{"compound": "GaInMgO4", "space_group": "R3m", "method": "r²SCAN with spin–orbit coupling", "band gap Eg including spin-orbit coupling (r2SCAN) [eV]": 2.76}
{"compound": "AgBaF5", "space_group": "C2/c", "method": "r²SCAN with spin–orbit coupling", "band gap Eg including spin-orbit coupling (r2SCAN) [eV]": 0.63}
{"compound": "chalcopyrite SnMgAs2", "method": "r²SCAN with spin–orbit coupling", "band gap Eg including spin-orbit coupling (r2SCAN) [eV]": 0.96}
{"compound": "quartz (SiO2)", "space_group": "P3221", "method": "r²SCAN with spin–orbit coupling", "band gap Eg including spin-orbit coupling (r2SCAN) [eV]": 6.60, "measured": "band gap = 9.0 eV (quartz, approximate)"}
{"compound": "ordered ZnTe0.8Se0.2", "space_group": "P3m1", "method": "r²SCAN with spin–orbit coupling", "band gap Eg including spin-orbit coupling (r2SCAN) [eV]": 0.79}
{"compound": "Na2CsCl3", "space_group": "Immm", "method": "r²SCAN with spin–orbit coupling", "band gap Eg including spin-orbit coupling (r2SCAN) [eV]": 5.48}
{"compound": "Pd2CsS3", "space_group": "R-3m", "method": "r²SCAN with spin–orbit coupling", "band gap Eg including spin-orbit coupling (r2SCAN) [eV]": 1.14}
{"compound": "CuNa2H3", "space_group": "Cmce", "method": "r²SCAN with spin–orbit coupling", "band gap Eg including spin-orbit coupling (r2SCAN) [eV]": 2.88}